Calculated properties

At the PBEsol on r²SCAN geometries level, Cd migration by the vacancy mechanism in Ni2Si in Pnma (on Ni's site, paired with a vacancy of Ni, axes b < a < c) (remark: the same calculation in r2SCAN missed its lab check) shows an activation energy of diffusion at a fixed vacancy concentration of 1.11 eV.